Within optB88-vdW//rev-vdW-DF2, the reaction H2* → 2 H* on Ru(0001) precovered with 1.3 chd per nm² (1.59 nm² cell, chd: 1,3-cyclohexadiene) (remark: not checked against measurements; the search may have missed a lower arrangement of the layer) is found to have a reaction energy (each species adsorbed separately) of -0.67 eV.

the reaction Al(N(CH3)2)(dmap)* → Al(N(CH3)2)* + dmap* on Al/Ni-terminated NiAl(110) (dmap: 1-dimethylamino-2-propoxide) was studied in rev-vdW-DF2 (remark: this method puts whole depositions too far uphill), where its reaction energy (each species adsorbed separately) equals 1.14 eV.

Within r²SCAN+rVV10//rev-vdW-DF2, the reaction CH3NHCH2CH2N(CH3)CH3* → CH3N(CH3)CH2CH2NCH3* + H* on Si-terminated CoSi2(111) (remark: not checked against measurements) is found to have a reaction energy (each species adsorbed separately) of -0.33 eV.

Within optB88-vdW//r²SCAN+rVV10, the reaction [C4H9O3P]H* + MoCl5 → [C4H9O3P]MoCl4* + HCl at a full inhibitor layer of butylphosphonic acid (bound by BuPO3H2 + H* → PC4H10O3* + H2; 5.1 per nm²) on Si(100)-2×1:H, with a single H on every dimer atom (1.18 nm² cell) (remark: not checked against measurements; a chelated product may be lower; the separated products may be too high) is found to have a reaction energy (from the separated reactants to the separated products) of 1.59 eV.

Within RPBE//rev-vdW-DF2, the reaction Ni(cyclo[CCHCHCHCH])(NO)* → Ni(NO)* + cyclo[CCHCHCHCH]* on Ni/Si-terminated NiSi(111) (remark: this method puts whole depositions too far uphill) is found to have a reaction energy (each species adsorbed separately) of -0.55 eV.

Within optB88-vdW//r²SCAN+rVV10, the reaction O-H* + Si(nBu)(OH)3 → O-Si(nBu)(OH)2* + H2O (Si(nBu)(OH)3 = butyltrihydroxysilane) on amorphous Al2O3 with 7.2 OH per nm² (1.11 nm² cell) (remark: not checked against measurements; one patch of a glass that a learned potential made; the slab has a lower form) is found to have a reaction energy (from the separated reactants to the adsorbed products) of -1.53 eV, a reaction energy (from the separated reactants to the separated products) of -0.80 eV and a desorption energy of the gaseous product of 0.72 eV.

*CHCHCHCHC → *CCHCHCHC + *H over Ir(111) was studied in rev-vdW-DF2 (remark: not checked against measurements), where its reaction energy (each species adsorbed separately) equals -0.17 eV.

Within r²SCAN+rVV10, the etch step (*Ge)(*Si)SiCl2 → the surface without it + SiCl2(g) (SiCl2 leaving; once the site has reacted with 1 Cl2) on Cl-terminated Si$_{0.5}$Ge$_{0.5}$(100)-(2×1) surface with one Cl per dimer atom (1.22 nm² cell) (remark: this method missed its lab check on desorption; includes the strain of a crowded layer; one random arrangement of the alloy) is found to have a reaction energy (to the separated products) of 1.94 eV and a desorption energy of the gaseous product of 0.28 eV.

Within r²SCAN+rVV10, the reaction Ta-O + H2O → Ta-OH + H-O of one molecule with one Ta-O bond in non-crystalline Ta$_{2}$O$_{5}$ (lowest found in a search over such bonds) (remark: this method missed its lab check on reaction energies; a learned potential made the glass; the search is unsure in glasses with a metal; the attacked bond doesn't fully break) is found to have a reaction energy (from the free gas and the empty glass, negative if favourable) of -1.36 eV.

The reaction SiMe2(tBu)(NMe2) → C8H20NSi* + H* (by C-H scission; SiMe2(tBu)(NMe2) = (tert-butyl)(dimethylamino)dimethylsilane) on bare Cu(111) (0.88 nm² cell) was studied in optB88-vdW//r²SCAN+rVV10 (remark: not checked against measurements), where its reaction energy (from the separated reactants to the adsorbed products) equals 0.01 eV.

Within r²SCAN+rVV10//rev-vdW-DF2, the reaction AlCpI2* → AlCpI* + I* on Al/Rh-terminated RhAl(110) (remark: this method puts whole depositions too far uphill) is found to have a reaction energy (each species adsorbed separately) of -0.56 eV.

Within HSE06-D3(BJ)//r²SCAN+rVV10, the reaction [I]* + HfCl4 → Cl* + [I]HfCl3* at a full inhibitor layer of iodoethane (bound by EtI → C2H5* + I*; 1.7 per nm²), less one molecule per cell, on amorphous HfO$_{2}$ with 6.7 OH per 100 Å² of surface (1.19 nm² cell) (remark: not checked against measurements; in the adsorbed product the ligand only bridges to the surface; one patch of a glass that a learned potential made) is found to have a reaction energy (from the separated reactants to the adsorbed products) of -2.08 eV.

the surface reaction Al(CH$_{3}$)$_{2}$Cl* + CuI* ⟶ Al(CH$_{3}$)$_{2}$ClI* + Cu* on the Al-terminated (001) slab of θ-phase CuAl$_{2}$ was studied in r²SCAN+rVV10//rev-vdW-DF2 (remark: this method puts whole depositions too far uphill; the surface itself rearranges), where its reaction energy (each species adsorbed separately) equals 0.30 eV.

Within HSE06-D3(BJ)//r²SCAN+rVV10, the reaction O-H* + B2H6 → O-BH2* + BH3* + H2 (with further changes of bonds) on amorphous SiO$_{2}$ with 4.1 OH per 100 Å² of surface (1.45 nm² cell) (remark: not checked against measurements; one patch of a glass that a learned potential made; the slab has a lower form) is found to have a reaction energy (from the separated reactants to the separated products, with the surface annealed) of -0.01 eV.

SiCl$_{3}$(a) → SiCl$_{2}$(a) + Cl(a) on the Si-terminated (111) face of TiSi$_{2}$, Strukturbericht C54 was studied in optB88-vdW//rev-vdW-DF2 (remark: not checked against measurements), where its reaction energy (each species adsorbed separately) equals 0.14 eV.

the surface reaction CH$_{2}$OH_ads → CH$_{2}$_ads + OH_ads over Mo(110) was studied in r²SCAN+rVV10//rev-vdW-DF2 (remark: not checked against measurements), where its reaction energy (each species adsorbed separately) equals -1.83 eV.

Within HSE06-D3(BJ)//r²SCAN+rVV10, the reaction 2 Bi (top layer) → Bi2(g) + a dimer vacancy (desorption of a group V dimer) at the two atoms of one dimer (bare Bi and bare Bi) on clean Si(001)-(2×1) surface with Bi as the topmost atomic layer (2.36 nm² cell) (remark: not checked against measurements; for the first to leave a perfect terrace) is found to have a reaction energy (to the separated products) of 4.79 eV.

the reaction CHCHC* → CCHC* + H* on Rh(111) precovered with 4.0 I per nm² (1.01 nm² cell) was studied in r²SCAN+rVV10//rev-vdW-DF2 (remark: not checked against measurements; the slab's lower magnetic state isn't used), where its reaction energy (each species adsorbed separately) equals 0.31 eV.

Al(CH$_{3}$CH(CH$_{3}$)O)(CH$_{3}$)* → Al(CH$_{3}$)* + CH$_{3}$CH(CH$_{3}$)O* on the Al-terminated γ-TiAl(110) surface was studied in r²SCAN+rVV10//rev-vdW-DF2 (remark: this method puts whole depositions too far uphill; the slab's lower magnetic state isn't used), where its reaction energy (each species adsorbed separately) equals 0.21 eV.

The reaction Si-O + H2 → Si-H + H-O of one molecule with one Si-O bond in fluorosilicate glass (SiOF) with 7% F (modelled as Si36F8O68) (at one 1.62 Å bond picked as typical, with the attacked Si bonded to 4 O, and the leaving O to 2 Si at an angle of 142° to the bond) was studied in r²SCAN on r²SCAN+rVV10 geometries (remark: the same calculation in r2SCAN+rVV10 missed its lab check on reaction energies; the glass is a bond-switching model), where its reaction energy (from the free gas and the empty glass, negative if favourable) equals 1.25 eV.

dissociation of adsorbed cyclo[CH$_{2}$CH$_{2}$CH$_{2}$CH$_{2}$CH$_{2}$CH$_{2}$] into cyclo[CH$_{2}$CH$_{2}$CH$_{2}$CH$_{2}$CH$_{2}$CH]* and H* on W(110) was studied in r²SCAN+rVV10//rev-vdW-DF2 (remark: not checked against measurements), where its reaction energy (each species adsorbed separately) equals -0.58 eV.

Within optB88-vdW//rev-vdW-DF2, NiCl* + * → Ni* + Cl* on Ni(111), with * a surface site (remark: this method puts whole depositions too far uphill) is found to have a reaction energy (each species adsorbed separately) of 0.05 eV.

The reaction [C4H9S]* + MoCl5 → Cl* + [C4H9S]MoCl4 at a full inhibitor layer of butanethiol (bound by BuSH + OH* → C4H9S* + H2O; 5.7 per nm²), less one molecule per cell, on native oxide of Co metal (wurtzite CoO(0001) model, 5.7 bridging OH groups per nm²) (1.40 nm² cell) was studied in rev-vdW-DF2//r²SCAN+rVV10 (remark: not checked against measurements; other bonds change too; this method nearly closes the oxide's gap), where its reaction energy (from the separated reactants to the separated products) equals 0.04 eV.

Within HSE06-D3(BJ)//r²SCAN+rVV10, the reaction N-H* + MoCl5 → N-MoCl4* + HCl on a-Si$_{2}$N$_{2}$O with mixed termination (1.7 NH$_{2}$ + 3.4 OH + 3.4 NH per nm²) (1.18 nm² cell) (remark: not checked against measurements; its edge-sharing tetrahedra may be unusually reactive; one patch of a glass that a learned potential made; the slab has a lower form) is found to have a reaction energy (from the separated reactants to the separated products) of -0.59 eV.

CH$_{2}$C* → CHC* + H* on the Al-terminated Al$_{3}$Ti(110) surface was studied in r²SCAN+rVV10//rev-vdW-DF2 (remark: not checked against measurements), where its reaction energy (each species adsorbed separately) equals 0.50 eV.

The ligand transfer F* + BCl3 → Cl* + BFCl2, which hands Cl to a top Zr atom (originally bonded to 6 F; already with 2 Cl in place of as many F) on (100) crystal plane of beta-phase ZrF$_{4}$, as a surface (1.54 nm² cell) was studied in rev-vdW-DF2//r²SCAN+rVV10 (remark: not checked against measurements; other bonds change too), where its reaction energy (from the separated reactants to the separated products) equals -0.31 eV.

Within r²SCAN+rVV10//rev-vdW-DF2, the surface reaction CH$_{3}$CH$_{2}$OH(ads) + Cl(ads) → CH$_{3}$CH$_{2}$O(ads) + HCl(ads) on Co(0001) (remark: not checked against measurements) is found to have a reaction energy (each species adsorbed separately) of 1.01 eV.

the reaction P2* → 2 P* on Al/Sc-terminated Al3Sc(111) was studied in optB88-vdW//rev-vdW-DF2 (remark: not checked against measurements), where its reaction energy (each species adsorbed separately) equals -0.64 eV.

the bond-breaking step that turns adsorbed CH$_{3}$CHCH$_{3}$ into adsorbed CH$_{3}$CCH$_{3}$ plus hydrogen adatom on N/Ti-terminated TiN(100) was studied in optB88-vdW//rev-vdW-DF2 (remark: not checked against measurements), where its reaction energy (each species adsorbed separately) equals 1.46 eV.

The reaction C6H6N* + H2 → aniline + H* at a full inhibitor layer of aniline (bound by aniline + OH* → C6H6N* + H2O; 4.2 per nm²) on Cu2O(100) with 5.6 bridging OH per nm² (a model of copper's native oxide) (1.43 nm² cell) was studied in r²SCAN+rVV10 (remark: this method missed its lab check on layers' densities and losses), where its reaction energy (from the separated reactants to the adsorbed products) equals 0.35 eV, its reaction energy (from the separated reactants to the separated products) equals 0.62 eV and its desorption energy of the gaseous product equals 0.26 eV.

Within RPBE//rev-vdW-DF2, NH* → H* + N* on Si-terminated tetragonal MoSi$_{2}$(112) (remark: not checked against measurements; the surface itself rearranges) is found to have a reaction energy (each species adsorbed separately) of -0.07 eV.

Within optB88-vdW//rev-vdW-DF2, the surface reaction SiIN(C(CH$_{3}$)(NCH(CH$_{3}$)$_{2}$))(CH(CH$_{3}$)$_{2}$)(ads) → SiN(C(CH$_{3}$)(NCH(CH$_{3}$)$_{2}$))(CH(CH$_{3}$)$_{2}$)(ads) + I(ads) on CoSi(100) with Co/Si termination (remark: not checked against measurements) is found to have a reaction energy (each species adsorbed separately) of 0.13 eV.